Simulation summary

Calculations on MnFe₄SiB₂ (#140) with DFT-r2SCAN yield a mean on-site interatomic force constant (IFC) for Mn of 261 N/m, a mean on-site interatomic force constant (IFC) for Fe of 194 N/m, a mean on-site interatomic force constant (IFC) for Si of 236 N/m and a mean on-site interatomic force constant (IFC) for B of 174 N/m.

Calculations on Na₃LiWO₅ (#2) with DFT-r2SCAN yield a mean on-site interatomic force constant (IFC) for Na of 75 N/m, a mean on-site interatomic force constant (IFC) for Li of 55 N/m, a mean on-site interatomic force constant (IFC) for W of 693 N/m and a mean on-site interatomic force constant (IFC) for O of 219 N/m.